crystal, theory, result
In_Se in free-standing monolayer 2H-MoSe2, HSE06, "stable charge state at midgap Fermi level 0.00 e; stable charge state, max. 1 e; lowest thermodynamically stable charge state -1 e"
substitutional Mn on the W site with an adjacent H adatom in freestanding single-layer 2H-WS2, HSE06, "stable charge state at midgap Fermi level 0.00 e; stable charge state, max. 1 e; lowest thermodynamically stable charge state -1 e"
vacancy of N in free-standing monolayer h-BN, rev-vdW-DF2, stable charge state at midgap Fermi level 0.00 e
Mo on S's site beside a vacancy of S across the layer in free-standing monolayer 2H-MoS2, dielectric-dependent range-separated hybrid r2SCAN, "stable charge state at midgap Fermi level 0.00 e; stable charge state, max. 1 e; lowest thermodynamically stable charge state -1 e"